Simulation summary

| Crystal | Symmetry | Functional | E_f [eV atom⁻¹] | experiment |
|---|---|---|---|---|
| K2SrZn2O4 | Pnna, orthorhombic | r²SCAN | -1.8 | - |
| Ti3TaN4 | Pm-3m | r²SCAN | -1.7 | - |
| ScIrSi2 | Pnma, orthorhombic | r²SCAN | -0.8 | - |
| beta-strontium monoaluminate | P6_322, hexagonal | r²SCAN | -3.3 | SrAl2O4 (P21): formation enthalpy -2340.5 kJ/mol, or -3.4654 eV/atom (298 K) |
| RuIr5 | Cmmm, orthorhombic | r²SCAN | 0.0 | - |
| chalcopyrite AgGaSe2 | I-42d | r²SCAN | -0.5 | formation enthalpy -239.4 kJ/mol (298 K, EMF) |
| LiTl7Sn8P8S32 | P1, triclinic | HSEsol | -0.5 | - |
| Cu3AsSeS3 | Cm, monoclinic | HSE | -0.3 | - |